Calculated properties

With r2SCAN, we obtain for a Si vacancy close to the interface of a Si0.5Ge0.5 epilayer pseudomorphically strained to Si(001) (0.7 Å into Si from interface 1, site bonded to 1 Ge and 3 Si) (remark: one site in one model; one charge is only metastable; the defect moves or rebonds away from this site; the same calculation in HSE06 missed its lab check) a Fermi level position above the Si0.5Ge0.5 VBM where the stable charge state changes between -1 and -2 of 0.32 eV.